DFT results

DFT-r2SCAN run on Zr at the coincidence interface of Ru(0001) with Ta-terminated WC-type TaN(0001), one solute atom per 1.01 nm², matched at 16:13 surface cells, rotated by 13.9°, TaN strained by 2.2% and 2.2% (remark: not checked against measurements; an idealized interface, with no sites tried inside the TaN; the host has moments that may be an artifact; the conductor would break within itself first) finished: fracture-surface segregation energy of a solute from a substitutional site in bulk Ru to the TaN fracture surface, negative if bound = -0.15 eV
DFT-r2SCAN run on silicon at the coincidence-lattice interface between the (0001) face of Ru and the (001) face of TiN, area per solute 1.01 nm², supercell with 16:11 surface cells, rotation angle 4.3°, in-plane strains in TiN of 3.1% and -0.2% (remark: not checked against measurements; an idealized interface, with no sites tried inside the TiN) finished: fracture-surface segregation energy of a solute from a substitutional site in bulk Ru to the TiN fracture surface, negative if bound = 1.15 eV
DFT-r2SCAN run on Ar in hcp Ru at the symmetric tilt grain boundary with boundary plane (10-11) and rotation axis [1-210], one impurity atom per 0.66 nm² (remark: not checked against measurements) finished: free-surface segregation energy, ΔE_seg^FS, relative to substitutional solute in bulk Ru, with the solute where cleavage leaves it (negative = segregation favored) = -7.65 eV
r²SCAN+rVV10 run on P at the CSL interface of Ru(0001) with two graphene layers, 0.82 nm² per solute atom, 13:16 coincidence of surface unit cells, 13.9° in-plane rotation, strain in graphene of -1% and -1% (remark: not checked against measurements; an idealized interface, with no sites tried inside the graphene) finished: free-surface segregation energy from a substitutional site in bulk Ru (negative if bound) (solute on the graphene fracture surface) = 3.04 eV